Computed values

| Compound | Functional | γ_int [J m⁻²] |
|---|---|---|
| InP(110)–Mo3P interface | r²SCAN | 1.00 |
| GaAs(110)–VNi3 interface | r²SCAN | 0.93 |
| AlP(110)–TiAl interface | r²SCAN | 0.07 |
| Si(100)–Ca5Si3 interface, with C segregation | r²SCAN | 0.56 |
| diamond(100)–VB2 interface | r²SCAN | 4.11 |
| Si(111)–Ti5Si3 interface, with Ca segregation | r²SCAN | 0.86 |
| InAs(100)–Ca5Au2 interface | r²SCAN | -1.85 |
| ZnO(000-1)–Hf5Sn3 interface | r²SCAN | -3.20 |